| crystal | space group | case | functional | remark | result |
|---|---|---|---|---|---|
| rhombohedral perovskite lanthanum aluminate | - | defect pair of a N-for-O substitution and a vacancy on the O sublattice, most favourable atomic arrangement for each defect charge | r2SCAN | rough, as the host's stress is far from linear; not checked against measurements | lowest principal value of the elastic dipole (positive if it expands the crystal) (charge +1, Fermi level at the valence band top) -3.0 eV; middle principal value of the elastic dipole (positive if it expands the crystal) (charge +1, Fermi level at the valence band top) 3.7 eV; highest principal value of the elastic dipole (positive if it expands the crystal) (charge +1, Fermi level at the valence band top) 4.9 eV |
| wurtzite GaN | P63mc | F on N's site next to Sn on Ga's site, in its lowest form at each charge | DD-r2SCAN | not checked against measurements | lowest principal value of the elastic dipole (positive if it expands the crystal) (charge +1, Fermi level at the valence band top) 11.3 eV; middle principal value of the elastic dipole (positive if it expands the crystal) (charge +1, Fermi level at the valence band top) 13.7 eV; highest principal value of the elastic dipole (positive if it expands the crystal) (charge +1, Fermi level at the valence band top) 17.4 eV |
| zincite (zinc oxide) | - | Au-for-Zn substitution, most favourable atomic arrangement for each defect charge | r2SCAN | not checked against measurements | lowest principal value of the elastic dipole (positive if it expands the crystal) (charge +1, Fermi level at the valence band top) 5.5 eV; middle principal value of the elastic dipole (positive if it expands the crystal) (charge +1, Fermi level at the valence band top) 11.2 eV; highest principal value of the elastic dipole (positive if it expands the crystal) (charge +1, Fermi level at the valence band top) 18.0 eV |
| α-calcium fluoride | - | defect pair of an Y-for-Ca substitution and a vacancy on the Ca sublattice, most favourable atomic arrangement for each defect charge | HSE06 | the supercell may bias an open shell's anisotropy; not checked against measurements | lowest principal value of the elastic dipole (positive if it expands the crystal) (charge 0) -0.1 eV; middle principal value of the elastic dipole (positive if it expands the crystal) (charge 0) 4.8 eV; highest principal value of the elastic dipole (positive if it expands the crystal) (charge 0) 5.0 eV |
| 4H-SiC | P63mc | As on Si's site next to vanadium (V, which isn't a vacancy) on Si's site, in its lowest form at each charge | r2SCAN | the pair may not be bound; not checked against measurements | lowest principal value of the elastic dipole (positive if it expands the crystal) (charge +2, Fermi level at the valence band top) -1.1 eV; middle principal value of the elastic dipole (positive if it expands the crystal) (charge +2, Fermi level at the valence band top) 10.3 eV; highest principal value of the elastic dipole (positive if it expands the crystal) (charge +2, Fermi level at the valence band top) 10.3 eV |
| HfSiO4 | I41/amd | P on Si's site next to Ti on Hf's site, in its lowest form at each charge | HSE06 | the supercell may bias an open shell's anisotropy; not checked against measurements | lowest principal value of the elastic dipole (positive if it expands the crystal) (charge 0) -6.9 eV; middle principal value of the elastic dipole (positive if it expands the crystal) (charge 0) -4.1 eV; highest principal value of the elastic dipole (positive if it expands the crystal) (charge 0) -4.0 eV |
| cubic BAs | F-43m | interstitial Hf, in the lowest form on its migration path | r2SCAN | not checked against measurements | lowest principal value of the elastic dipole (positive if it expands the crystal) (charge 0) 11.6 eV; middle principal value of the elastic dipole (positive if it expands the crystal) (charge 0) 11.6 eV; highest principal value of the elastic dipole (positive if it expands the crystal) (charge 0) 50.0 eV |
| β-Si3N4 | P63/m | Hf on Si's site next to P on Si's site, in its lowest form at each charge | r2SCAN | not checked against measurements | lowest principal value of the elastic dipole (positive if it expands the crystal) (charge +1, Fermi level at the valence band top) 6.8 eV; middle principal value of the elastic dipole (positive if it expands the crystal) (charge +1, Fermi level at the valence band top) 16.2 eV; highest principal value of the elastic dipole (positive if it expands the crystal) (charge +1, Fermi level at the valence band top) 19.4 eV |
| c-silicon | - | defect pair of Sn at a substitutional site and Te at a substitutional site, most favourable atomic arrangement for each defect charge | DD-r2SCAN | - | lowest principal value of the elastic dipole (positive if it expands the crystal) (charge +2, Fermi level at the valence band top) 14.3 eV; middle principal value of the elastic dipole (positive if it expands the crystal) (charge +2, Fermi level at the valence band top) 15.8 eV; highest principal value of the elastic dipole (positive if it expands the crystal) (charge +2, Fermi level at the valence band top) 15.8 eV |
| wurtzite aluminum nitride | P6₃mc | defect pair of a Ca-for-Al substitution and a Ti-for-Al substitution, most favourable atomic arrangement for each defect charge | r2SCAN | not checked against measurements | lowest principal value of the elastic dipole (positive if it expands the crystal) (charge +1, Fermi level at the valence band top) 17.4 eV; middle principal value of the elastic dipole (positive if it expands the crystal) (charge +1, Fermi level at the valence band top) 19.4 eV; highest principal value of the elastic dipole (positive if it expands the crystal) (charge +1, Fermi level at the valence band top) 21.2 eV |
| monoclinic zirconia | P2₁/c | defect pair of a C-for-O substitution and an Y-for-Zr substitution, most favourable atomic arrangement for each defect charge | HSE06 | not checked against measurements | lowest principal value of the elastic dipole (positive if it expands the crystal) (charge +3, Fermi level at the valence band top) 10.1 eV; middle principal value of the elastic dipole (positive if it expands the crystal) (charge +3, Fermi level at the valence band top) 16.4 eV; highest principal value of the elastic dipole (positive if it expands the crystal) (charge +3, Fermi level at the valence band top) 23.7 eV |
| zircon-type ZrSiO₄ | - | Mn interstitial, in the lowest-energy configuration along its migration path | HSE06 | the supercell may bias an open shell's anisotropy; not checked against measurements | lowest principal value of the elastic dipole (positive if it expands the crystal) (charge +3, Fermi level at the valence band top) 12.2 eV; middle principal value of the elastic dipole (positive if it expands the crystal) (charge +3, Fermi level at the valence band top) 14.3 eV; highest principal value of the elastic dipole (positive if it expands the crystal) (charge +3, Fermi level at the valence band top) 21.0 eV |
| zinc-blende gallium phosphide | - | defect pair of a Te-for-P substitution and a vacancy on the P sublattice, most favourable atomic arrangement for each defect charge | r2SCAN | not checked against measurements | lowest principal value of the elastic dipole (positive if it expands the crystal) (charge 0) -8.3 eV; middle principal value of the elastic dipole (positive if it expands the crystal) (charge 0) -6.4 eV; highest principal value of the elastic dipole (positive if it expands the crystal) (charge 0) 7.8 eV |
| ZB indium phosphide | - | defect pair of a S-for-P substitution and a vacancy on the In sublattice, most favourable atomic arrangement for each defect charge | r2SCAN | the spin is unsure | lowest principal value of the elastic dipole (positive if it expands the crystal) (charge 0) -7.9 eV; middle principal value of the elastic dipole (positive if it expands the crystal) (charge 0) -7.9 eV; highest principal value of the elastic dipole (positive if it expands the crystal) (charge 0) -1.0 eV |
| monoclinic hafnium oxide | - | defect pair of a Ca-for-Hf substitution and the H interstitial, most favourable atomic arrangement for each defect charge | HSE06 | not checked against measurements | lowest principal value of the elastic dipole (positive if it expands the crystal) (charge -1, Fermi level at the valence band top) 5.9 eV; middle principal value of the elastic dipole (positive if it expands the crystal) (charge -1, Fermi level at the valence band top) 8.2 eV; highest principal value of the elastic dipole (positive if it expands the crystal) (charge -1, Fermi level at the valence band top) 17.2 eV |
| alpha-quartz germanium dioxide | - | B interstitial, in the lowest-energy configuration along its migration path | HSE06 | depends on the cell's size; a rival form or path lies close; not checked against measurements | lowest principal value of the elastic dipole (positive if it expands the crystal) (charge +3, Fermi level at the valence band top) -10.7 eV; middle principal value of the elastic dipole (positive if it expands the crystal) (charge +3, Fermi level at the valence band top) -3.4 eV; highest principal value of the elastic dipole (positive if it expands the crystal) (charge +3, Fermi level at the valence band top) 0.2 eV |